DFT results

Task: estimate the r²SCAN result for the (110) surface of Zr3Fe2Cu (space group P4/mmm) (8.8 Å film).
Answer: work function 4.0 eV